crystal  case  theory  remark  result
dried amorphous SiO2, with strained, exposed Si and 1.4 free OH per nm²  -  HSE06 ΔSCF on r2SCAN+rVV10 geometries  its lab check passed, but had no case like this; one small patch, and a learned potential made the glass; the surface is metastable, as it has a lower form  Si 2p3/2 binding energy (interior line, about 5 Å deep, referenced to the vacuum level, calibrated to one measured line) 108.85 eV; O 1s binding energy (interior line, about 5 Å deep, referenced to the vacuum level, calibrated to one measured line) 538.16 eV
bare W(110)  Si atom (in C6H17N3Si; bonded to 3 N, and to 2 W of the surface) of reacted SiH(NMe2)3 (split into C6H18N3Si (on W) and H (on W)), coverage 0.88 per nm²  r2SCAN ΔSCF on r2SCAN+rVV10 geometries  its lab check passed, but had no case like this; other products may be lower  Si 2p3/2 core-electron binding energy (CEBE) from EF on a scale anchored to one measured line 101.19 eV
β-Si3N4(0001) slab terminated by 6.0 NH2 and 6.0 NH per square nanometer of surface  surface Si atom (bonded to 3 N, and to C of the adsorbate; 1.4 Å below the adsorbate-free surface's top heavy atom) beside reacted CO (turned into CH2NO (with NH2 from the slab, on Si)), surface coverage 0.67 nm⁻²  PBEsol ΔSCF on r2SCAN+rVV10 geometries  its lab check passed, but had no case like this; other products may be lower  Si 2p3/2 core ionization energy (relative to the vacuum level of the surface with no adsorbate, calibrated using one experimental peak) 104.47 eV; Si 2p3/2 core-level shift with respect to the substrate line -0.08 eV
pristine NiSi(010) in the Pnma setting with b as the smallest lattice parameter  surface Si atom (bonded to 4 Ni and Si, and to S of the adsorbate; level with the adsorbate-free surface's top heavy atom) beside reacted MeSH (split into CH3S (on Si) and H (on Si)), surface coverage 0.89 nm⁻²  r2SCAN ΔSCF on r2SCAN+rVV10 geometries  its lab check passed, but had no case like this; the thin slab distorts; the surface is metastable, as it has a lower form; other products may be lower  Si 2p3/2 core-electron binding energy (CEBE) from EF on a scale anchored to one measured line 99.56 eV; Si 2p3/2 core-level shift with respect to the substrate line -0.01 eV; Si 2p3/2 CLS in the initial-state approximation, relative to the substrate peak -0.04 eV; final-state (screening) contribution to the Si 2p3/2 binding energy shift from the substrate line 0.03 eV
(2×2)-O/Ru(0001) (0.25 ML, hcp hollow)  Si atom (bonded to 3 H, and to 3 Ru of the surface) of intact adsorbed SiH3, surface coverage 0.99 nm⁻²  r2SCAN ΔSCF on r2SCAN+rVV10 geometries  its lab check passed, but had no case like this; at best metastable, as a reacted form is lower  Si 2p3/2 core-electron binding energy (CEBE) from EF on a scale anchored to one measured line 99.40 eV
p(2×2) asymmetric-dimer reconstruction of clean Si(100)  surface Si atom (bonded to 3 Si, and to C of the adsorbate; 0.4 Å below the adsorbate-free surface's top heavy atom) beside intact adsorbed acetic acid, surface coverage 0.85 nm⁻²  r2SCAN ΔSCF on r2SCAN+rVV10 geometries  -  Si 2p3/2 core ionization energy (relative to the vacuum level of the surface with no adsorbate, calibrated using one experimental peak) 104.13 eV; Si 2p3/2 core-level shift with respect to the substrate line -0.11 eV; Si 2p3/2 CLS in the initial-state approximation, relative to the substrate peak -0.19 eV; final-state (screening) contribution to the Si 2p3/2 binding energy shift from the substrate line 0.08 eV
Si0.5Ge0.5(100)-(2×1):H with one H per dimer atom  surface Si atom (bonded to H and 2 Ge, and to O of the adsorbate; 0.6 Å above the adsorbate-free surface's top heavy atom) beside reacted O2 (inserted into a surface Si-Si bond), surface coverage 0.82 nm⁻²  r2SCAN ΔSCF on r2SCAN+rVV10 geometries  one random arrangement of the alloy; other products may be lower  Si 2p3/2 core ionization energy (relative to the vacuum level of the surface with no adsorbate, calibrated using one experimental peak) 104.94 eV; Si 2p3/2 core-level shift with respect to the substrate line 0.99 eV; Si 2p3/2 CLS in the initial-state approximation, relative to the substrate peak 0.44 eV; final-state (screening) contribution to the Si 2p3/2 binding energy shift from the substrate line 0.55 eV
clean Si-Co-Si trilayer-terminated CoSi2(111)  surface Si atom (bonded to 3 Co and 2 Si, and to Ta of the adsorbate; 0.1 Å above the adsorbate-free surface's top heavy atom) beside reacted Ta(NMe2)5 (split into C8H24N4Ta (on Co and Si) and C2H6N (on Si)), surface coverage 0.91 nm⁻²  r2SCAN ΔSCF on r2SCAN+rVV10 geometries  its lab check passed, but had no case like this; other products may be lower  Si 2p3/2 core-electron binding energy (CEBE) from EF on a scale anchored to one measured line 98.71 eV; Si 2p3/2 core-level shift with respect to the substrate line -0.67 eV; Si 2p3/2 CLS in the initial-state approximation, relative to the substrate peak -0.44 eV; final-state (screening) contribution to the Si 2p3/2 binding energy shift from the substrate line -0.23 eV
HfO2(-111) (monoclinic, hydroxylated, 2.3 terminal OH nm⁻² + 2.3 bridging OH nm⁻²)  Si atom (bonded to O and 3 C) of intact adsorbed SiMe3(OMe), surface coverage 0.76 nm⁻²  r2SCAN ΔSCF on r2SCAN+rVV10 geometries  its lab check passed, but had no case like this; at best metastable, as a reacted form is lower  Si 2p3/2 core ionization energy (relative to the vacuum level of the surface with no adsorbate, calibrated using one experimental peak) 106.56 eV
bare C54-TiSi2(001)  Si atom (bonded to 3 C and Cl) of intact adsorbed SiMe3Cl, coverage 0.64 per nm²  PBEsol ΔSCF on r2SCAN+rVV10 geometries  its lab check passed, but had no case like this; the thin slab distorts; the surface is metastable, as it has a lower form; at best metastable, as a reacted form is lower  Si 2p3/2 core-electron binding energy (CEBE) from EF on a scale anchored to one measured line 101.97 eV; Si 2p3/2 core-level shift with respect to the substrate line 2.81 eV
gaseous silicon tetraiodide (SiI4)  Si atom (bonded to 4 I), free molecule  HSE06 ΔSCF on r2SCAN+rVV10 geometries  -  Si 2p3/2 core ionization energy (vacuum-level reference, calibrated using one measured peak) 108.90 eV; ΔEB(Si 2p3/2) relative to Si bound to 4 H in SiH4(g) 1.80 eV
clean Cu(111)  Si atom (bonded to 2 N and 2 C) of intact adsorbed SiMe2(NMe2)2, surface coverage 1.14 nm⁻²  PBEsol ΔSCF on r2SCAN+rVV10 geometries  its lab check passed, but had no case like this; the hole is probably overscreened in this small cell  Si 2p3/2 core-electron binding energy (CEBE) from EF on a scale anchored to one measured line 101.66 eV
p(2×1)-O/Mo(110) (0.5 ML, threefold hollow)  Si atom (in C3H7Cl2Si; bonded to C and 2 Cl, and to O of the surface) of reacted Si(nPr)Cl3 (split into C3H7Cl2Si (on O) and Cl (on Mo)), surface coverage 0.89 nm⁻²  RPBE ΔSCF on r2SCAN+rVV10 geometries  its lab check passed, but had no case like this; other products may be lower  Si 2p3/2 core-electron binding energy (CEBE) from EF on a scale anchored to one measured line 102.47 eV
gaseous trisilane (Si3H8)  Si atom (bonded to 3 H and Si; one of 2 alike), free molecule  r2SCAN ΔSCF on r2SCAN+rVV10 geometries  -  Si 2p3/2 core ionization energy (vacuum-level reference, calibrated using one measured peak) 106.45 eV; ΔEB(Si 2p3/2) relative to Si bound to 4 H in SiH4(g) -0.65 eV; initial-state contribution to the Si 2p3/2 core-level shift relative to Si bonded to 4 H in gas-phase SiH4 0.06 eV; Si 2p3/2 core-level shift minus its initial-state part, relative to Si bonded to 4 H in gas-phase SiH4 -0.71 eV